{"formula": "monoclinic RhRuCa2O6", "sg": "C2/m", "xc": "SevenNet-0 (machine-learned potential)", "cell volume per atom [Å³/atom]": 11.5}
{"formula": "IrNi5", "sg": "C2/m", "case": "(100) surface, 15.0 Å film", "xc": "DFT (r2SCAN)", "remark": "doubtful", "electron work function [eV]": 4.51}
{"formula": "tetragonal CdCs3Br5", "sg": "I4/mcm", "case": "neutral point defect v_Cs (11-fold site), 36 atoms per supercell", "xc": "DFT (r2SCAN)", "net spin magnetisation per cell [μ_B]": 1, "largest local spin magnetic moment μ_spin [μ_B]": 0.290}
{"formula": "Hf4BN3", "sg": "Pm-3m", "case": "neutral B vacancy, 32-atom cell, from the pure elements", "xc": "PET-MAD-S 1.6 (machine-learned potential)", "energy of formation [eV]": 1.12}
{"formula": "trigonal BiGaCsH", "sg": "P3m1", "case": "neutral point defect H_i, 36 atoms per supercell", "xc": "DFT-PBEsol", "remark": "doubtful", "net spin magnetisation per cell [μ_B]": 0.250, "largest local spin magnetic moment μ_spin [μ_B]": 0.045}
{"formula": "orthorhombic PtMo2Ti3", "sg": "Cmmm", "case": "(010) face, slab thickness = 13.2 Å", "xc": "r2SCAN+SOC", "DOS near E_F (about ±0.2 eV) [states/eV per atom]": 0.982}
{"formula": "hexagonal VNb2Ta2N5", "sg": "P-6m2", "case": "neutral vanadium antisite on the Ta site, 40 atoms per supercell", "xc": "hybrid DFT (HSE06)", "DOS near E_F (about ±0.4 eV) [states/eV per atom]": 0.047}
{"formula": "Pb2SnS3", "sg": "Immm", "case": "(100) surface, 8.3 Å film", "xc": "DFT-PBEsol", "E_vac − E_CBM [eV]": 3.46}
{"formula": "triclinic Cu2C3S3", "sg": "P-1", "case": "point defect Ga_C (site 1 of 3), 1 out of 12", "xc": "HSE12s", "DOS near E_F (about ±0.4 eV) [states/eV per atom]": 0.179}
{"formula": "tetragonal Sn3Ru4Sc", "sg": "I4/mmm", "case": "(100) face, slab thickness = 11.2 Å", "xc": "DFT (r2SCAN)", "electron work function [eV]": 4.51}
{"formula": "rhombohedral Sn3Cd5Se8", "sg": "R-3m", "case": "neutral point defect v_Cd (site 2 of 3), 32 atoms per supercell", "xc": "DFT-PBEsol", "DOS near E_F (about ±0.4 eV) [states/eV per atom]": 0.213}
{"formula": "orthorhombic ordered Hg0.2Zn0.8Te", "sg": "Imm2", "case": "(100) face, slab thickness = 6.5 Å", "xc": "DFT (r2SCAN)", "IP [eV]": 5.40}
{"formula": "Zr3Ta2C5", "sg": "C2/m", "case": "(100) surface, 14.0 Å film", "xc": "HSEsol", "DOS near E_F (about ±0.2 eV) [states/eV per atom]": 0.283}
{"formula": "triclinic Sn2BaTe3", "sg": "P-1", "case": "(010) face, slab thickness = 20.9 Å", "xc": "SG4", "IP [eV]": 5.03}
{"formula": "hexagonal AlLaGe", "sg": "P6_3/mmc", "case": "point defect Hf_La (site 1 of 2), 1 out of 12", "xc": "rVV10", "remark": "doubtful: it includes the strain energy of another functional's geometry", "ΔE_sub [eV]": 2.17}
{"formula": "tetragonal Ga3PtSr", "sg": "I4mm", "case": "point defect Zn_Pt, 1 out of 5", "xc": "DFT-PBEsol", "ΔE_sub [eV]": 1.31}